Computed values

HSE12+SOC run on monoclinic MoFeY₂CSi₂ (space group Cm, #8) finished: average DOS within approximately ±0.2 eV of the Fermi level = 0.252 states/eV per atom
MS-B86bl run on Ti2MnIn (space group P4/mmm), at 4 GPa finished: average DOS within approximately ±0.2 eV of the Fermi level = 0.397 states/eV per atom, Fermi velocity averaged over the Fermi surface = 2.646 10⁵ m/s
MS-PBEl run on orthorhombic Ni₂W (space group Cmcm, #63), +1% (001) biaxial strain finished: average DOS within approximately ±0.2 eV of the Fermi level = 0.732 states/eV per atom
r2SCAN run on TaTcIrIn (space group P42/mmc) finished: average DOS within approximately ±0.2 eV of the Fermi level = 0.120 states/eV per atom
vdW-DF-C09 run on orthorhombic Ni₅Pt₂Mn (space group Cmmm, #65), in the unit cell of MnFe₂Ni₅ finished: average DOS within approximately ±0.2 eV of the Fermi level = 1.546 states/eV per atom, spin polarization near the Fermi level = -10.40 %, largest local spin magnetic moment μ_spin = 2.683 μ_B
MS-B86bl run on orthorhombic PdLi₂Sr (space group Cmcm, #63), in the unit cell of SrMg₂Pd finished: average DOS within approximately ±0.2 eV of the Fermi level = 0.384 states/eV per atom
OFR2 run on AlBiS2 (space group P2/c) finished: average DOS within approximately ±0.2 eV of the Fermi level = 0.115 states/eV per atom
MS-B86bl run on HfSnMgN (space group Cmcm), on the lattice of HfSnZnN finished: average DOS within approximately ±0.2 eV of the Fermi level = 0.333 states/eV per atom